| formula | symmetry | case | functional | remark | result | expt. |
|---|---|---|---|---|---|---|
| Hf$_2$PbCaO$_6$ | P4/mmm | - | r2SCAN | doubtful | hole mass (harmonic mean over directions) 1.910 m_e | - |
| KSbS$_2$ | C2/c | - | SCAN | - | hole mass (harmonic mean over directions) 0.895 m_e | - |
| ordered Sc$_{0.75}$Al$_{0.25}$N | Cm | - | r2SCAN | - | hole mass (harmonic mean over directions) 0.393 m_e | - |
| 8H-ZnS | - | -0.5% biaxial strain in the (10-10) plane | PBE | - | hole mass (harmonic mean over directions) 0.400 m_e; energy relative to the unstrained cell 0.579 meV/atom; mean in-plane stress, positive in tension -0.659 GPa | unstrained ZnS (phase not stated): hole mass = 0.59 m_e |
| GaSc$_3$O$_6$ | R3 | - | r2SCAN | doubtful | hole mass (harmonic mean over directions) 1.301 m_e | - |
| ZnPbNCl | P3m1 | +1.5% biaxial strain in the (0001) plane | LDA | - | hole mass (harmonic mean over directions) 1.183 m_e | - |
| Ga$_5$InP$_3$As$_3$ | Cm | -1.5% biaxial strain in the (001) plane | PBEsol+D3(BJ) | - | hole mass (harmonic mean over directions) 0.168 m_e | - |
| GeSi3O8 | Fmm2 | - | vdW-DF-cx | doubtful | hole mass (harmonic mean over directions) 1.562 m_e | - |